lithium silver gold fluoride (Li3AgAuF5) (space group Imm2, orthorhombic) was studied in PET-MAD-S 1.6 (machine-learned potential) (remark: doubtful: the cell and its end members may not have kept one structure), where its alloy formation enthalpy from the Immm parent compounds Li3Ag2F5 and Li3Au2F5 equals 18.66 meV per atom.